Computed values

compound; space group; system; method; result
ZrPd6Ge3Si3; P-6m2; -; PET-OMat-S (machine-learned potential); ΔE_f -0.38 eV per atom
HfZrS4; -; sheet; WC; theoretical VBM–CBM gap 1.17 eV